Computed values

Within GGA-PBE, a chlorine dopant on an oxygen site (Cl_O) (next to 1 Fe and 3 In) in In2MnFeO6 (P-6m2) (16.7% Cl substitution) (remark: not the ground state; doubtful) is found to have an a-axis lattice constant of 3.411 angstrom, a c-axis lattice parameter of 14.85 angstrom and a relative change in volume per atom of 23.47 %. Mn2VSbTe5 (P3m1) was studied in PBE+D3(BJ), where its a-axis lattice constant equals 4.017 angstrom, its c-axis lattice parameter equals 16.27 angstrom, its density equals 6.726 g/cc, its mean nearest-neighbour distance equals 2.817 angstrom and its mean layer spacing equals 16.27 angstrom. Within GGA-PBE, a carbon dopant on a boron site (C_B) (site 2 of 4) in WCrB8 (C2/m) (12.5% C substitution) is found to have an a-axis lattice constant of 7.435 angstrom, a b lattice parameter of 2.910 angstrom, a c-axis lattice parameter of 7.396 angstrom, a mean dopant-site bond length (CN = 4) of 1.750 angstrom and a relative change in volume per atom of -1.613 %. Fe substituting for Cu in La2CuAl7 (P4mm) (1 in 4) was studied in r²SCAN, where its a-axis lattice constant equals 4.316 angstrom, its c-axis lattice parameter equals 10.91 angstrom, its mean dopant-site bond length (CN = 5) equals 2.384 angstrom and its relative change in volume per atom equals -0.028 %. A vanadium dopant on a niobium site (site 1 of 2) in TaNb3Se8 (P2/m) (on 1 of 6 sublattice sites) was studied in GGA-PBEsol, where its a-axis lattice constant equals 5.713 angstrom, its b lattice parameter equals 3.396 angstrom, its c-axis lattice parameter equals 12.96 angstrom, its mean dopant-site bond length (CN = 6) equals 2.489 angstrom and its relative change in volume per atom equals -1.595 %. Sr substituting for K (10-fold site) in K4ZnP2 (R-3m) (1 in 16) was studied in GGA-PBEsol, where its a-axis lattice constant equals 5.570 angstrom, its c-axis lattice parameter equals 25.67 angstrom, its mean dopant-site bond length (CN = 10) equals 3.584 angstrom and its relative change in volume per atom equals -1.194 %. Within GGA-PBE, Zn substituting for In in Sc2InN3 (P-3m1) (1 in 6) is found to have an a-axis lattice constant of 3.230 angstrom, a c-axis lattice parameter of 15.74 angstrom, a mean dopant-site bond length (CN = 6) of 2.314 angstrom and a relative change in volume per atom of -0.999 %. Within r²SCAN, a lead dopant on a bismuth site (Pb_Bi) in BiTaN2S (P-6m2) (on 1 of 6 sublattice sites) is found to have an a-axis lattice constant of 3.598 angstrom, a c-axis lattice parameter of 13.99 angstrom, a mean dopant-site bond length (CN = 3) of 2.517 angstrom and a relative change in volume per atom of 0.389 %. Cl substituting for S in zinc-blende ZnS (F-43m) (1 in 16) was studied in GGA-PBEsol, where its a-axis lattice constant equals 5.402 angstrom, its mean dopant-site bond length (CN = 4) equals 2.542 angstrom and its relative change in volume per atom equals 2.454 %. CaMg2 (P63/mmc) was studied in r²SCAN, where its a-axis lattice constant equals 6.274 angstrom and its c-axis lattice parameter equals 9.952 angstrom. When it is measured, a = 6.225, c = 10.18 Å (hexagonal, X-ray diffraction). Ge substituting for Ga (site 2 of 3) in Ga4AlB3N8 (Pmm2) (1 in 8) was studied in GGA-PBE, where its a-axis lattice constant equals 2.928 angstrom, its b lattice parameter equals 5.922 angstrom, its c-axis lattice parameter equals 8.566 angstrom, its mean dopant-site bond length (CN = 4) equals 1.869 angstrom and its relative change in volume per atom equals 0.438 %. Within GGA-PBE, a manganese dopant on a silicon site (Mn_Si) in Sn3SiGe4 (P3m1) (on 1 of 4 sublattice sites) is found to have an a-axis lattice constant of 4.292 angstrom, a c-axis lattice parameter of 14.08 angstrom, a mean dopant-site bond length (CN = 4) of 2.587 angstrom and a relative change in volume per atom of 0.483 %.